Simulation summary

With DFT (PBE), we obtain for SnGe3Si2N8 (Pm) (+1.5% uniaxial strain along [100], other dimensions held) a mean nearest-neighbour distance of 1.818 angstrom and a shortest N–neighbor distance in the first coordination shell of 1.758 angstrom.